When Ba2FeO2F2 [I4/mmm] is calculated with r²SCAN, the density of states within about 0.2 eV of the Fermi level is 0.070 states/eV per atom, the spin polarisation near the Fermi level is -26.61 % and the largest spin moment on one atom is 3.472 μB. We ran HSE on Cs2Na3LiBiAs [Pm] and found that its calculated band gap is 0.6 eV. We ran GGA-PBEsol on MgAuZn2 [I4/mmm] and found that its density of states within about 0.2 eV of the Fermi level is 0.207 states/eV per atom, its mean Fermi velocity is 10.55 10⁵ m/s, its shear modulus (Hill average) is 35.35 GPa, its Young's modulus (Hill average) is 94.50 GPa, its elastic constant C11 is 138.6 GPa and its elastic constant C12 is 77.33 GPa. We ran LDA on Mg2Ni3As [R-3m] and found that its density of states within about 0.2 eV of the Fermi level is 0.520 states/eV per atom. When YCo2P2 [I4/mmm] (biaxially strained by -2.4% in the (100) plane) is calculated with AM05, the magnetic moment is 0.2 μB/atom. When Zr2TiAg [P4_2/mmc] is calculated with r²SCAN, the volume is 20 Å³/atom. When RuRh2In [Fm-3m] is calculated with r²SCAN, the density is 11.11 g/cm³, the mean distance to the nearest neighbour is 2.735 Å, the lattice constant a is 6.317 Å and the mean distance from the Ru site to its 8 nearest neighbours is 2.735 Å. When LiTiPtAl [F-43m] is calculated with MS-B86bl, the electron effective mass is 0.76 m_e. When Y3TiRu4 [P4/mmm] is calculated with LAK, the formation energy is -0.4 eV/atom. When C11b Ti2Pd (biaxially strained by -0.75% in the (110) plane) is calculated with r2SCAN+rVV10, the density of states within about 0.2 eV of the Fermi level is 0.566 states/eV per atom and the mean Fermi velocity is 4.552 10⁵ m/s. When SrLaAuSTe2 [Cmcm] is calculated with r²SCAN, the volume is 29 Å³/atom. We ran GGA-PBEsol on FePt3B2 [Fmm2] (same cell size and shape as FeNi3B2) and found that its density of states within about 0.2 eV of the Fermi level is 0.456 states/eV per atom, its spin polarisation near the Fermi level is 8.91 % and its largest spin moment on one atom is 0.353 μB. We ran r2SCAN+D3(BJ) on SnSTe [P6_3mc] and found that its lowest optical phonon at the zone centre (negative if imaginary) is 24.86 cm⁻¹. When InGa3As4 [P3m1] is calculated with r²SCAN, the volume is 24 Å³/atom. We ran HSE on Ca2Pt5AuAl4 [Cmmm] (remark: doubtful) and found that its density of states within about 0.4 eV of the Fermi level is 0.243 states/eV per atom and its energy of mixing from CaPt3Al2 and CaAu3Al2 in the P6/mmm structure is 4.491 meV/atom. We ran r2SCANh on PtSe2Br6 [P-1] and found that its calculated band gap is 1.9 eV. We ran LDA on MgZnBe2Se4 [I-4] and found that its volume is 20 Å³/atom. We ran OFR2 on SiZrCN [R3m] and found that its density of states within about 0.2 eV of the Fermi level is 0.292 states/eV per atom and its mean Fermi velocity is 5.817 10⁵ m/s. We ran r2SCAN+SOC on Ga3SbN3As [P3m1] and found that its density of states within about 0.2 eV of the Fermi level is 0.218 states/eV per atom. We ran AM05 on YVCu2Te4 [P2/m] and found that its density of states within about 0.2 eV of the Fermi level is 0.585 states/eV per atom, its spin polarisation near the Fermi level is 83.84 % and its largest spin moment on one atom is 2.188 μB. When TiSiC2 [Pmc2_1] is calculated with SevenNet-0 (machine-learned potential), the formation energy is -0.2 eV/atom. We ran r²SCAN on BaSiF6 [Fm-3m] (+4.5% biaxial strain in the (001) plane) and found that its density is 2.725 g/cm³, its mean distance to the nearest neighbour is 1.810 Å, its shortest distance from Si to its first shell of neighbours is 1.696 Å, its longest distance from Si to its first shell of neighbours is 1.709 Å and its strain normal to the (001) plane is -0.791 %. When unstrained BaSiF6 (rhombohedral, R-3m) is measured, the density is 4.29 g/cm³. We ran MS2 on GaAl2PN2 [P3m1] and found that its density of states within about 0.2 eV of the Fermi level is 0.085 states/eV per atom. When In3TiAl2Sb6 [Pmm2] is calculated with GGA-PBEsol, the calculated band gap is 0.0 eV. We ran MACE-MPA-0 (machine-learned potential) on ZrNi6Al [P4/mmm] (at 16 GPa) and found that its lowest optical phonon at the zone centre (negative if imaginary) is 138.9 cm⁻¹. We ran GGA-PBEsol on Mg3CdS4 [R-3m] and found that its volume is 18 Å³/atom. We ran GGA-PBEsol on Ti5Pt3 [P-4m2] and found that its bulk modulus is 194 GPa. We ran HSE12s on SnSi7 [R3] and found that its calculated band gap is 0.0 eV. We ran SevenNet-0 (machine-learned potential) on CaB2S4 [Cccm] (remark: without LO-TO splitting) and found that its highest zone-center phonon is 649 cm-1. When Ra2ZrSnO6 [Fm-3m] is calculated with GGA-PBEsol, the Poisson's ratio (Hill average) is 0.248, the longitudinal speed of sound in a polycrystal is 5.725 km/s, the transverse speed of sound in a polycrystal is 3.312 km/s and the elastic Debye temperature is 446.8 K. When cesium bromodichloride (CsBrCl2) [R-3m] is calculated with PET-MAD-S 1.6 (machine-learned potential), the elastic constant C44 is 4.39 GPa, the Poisson's ratio (Hill average) is 0.271, the longitudinal speed of sound in a polycrystal is 2.439 km/s, the transverse speed of sound in a polycrystal is 1.368 km/s and the elastic Debye temperature is 140.6 K. We ran HSE on TiHfSb [I4mm] and found that its formation energy is -0.5 eV/atom.